Calculated properties

formula	system	functional	remark	result
cyclo[CCCHCHCHCH] adsorbed on Ru(0001)	-	optB88-vdW//rev-vdW-DF2	the same calculation in rev-vdW-DF2 missed its lab check	ΔE_f [CH4(g)/H2(g) reference] 5.83 eV
cyclo[CCCHCHCHCH] adsorbed on Mo(110)	-	rev-vdW-DF2	this method missed its lab check	ΔE_f [CH4(g)/H2(g) reference] 5.04 eV
OSiO on the (211) surface of rhodium	-	r²SCAN+rVV10//rev-vdW-DF2	the same calculation in rev-vdW-DF2 missed its lab check; the slab's lower magnetic state isn't used	ΔE_f (vs. H2O(g), SiH4(g), H2(g)) -3.13 eV
N on O's site in amorphous InGaZnO4	at an O site originally bonded to Ga at 1.89 Å, Ga at 1.89 Å, In at 2.20 Å, Fermi level at the conduction band minimum, against ½N2 and ½O2	DD-PBE0	a learned potential made the glass; not checked against measurements, and a related check on crystals missed; a single hole may be bound too weakly; one site in one model	defect formation energy E^f[X^q] for q = 0 4.44 eV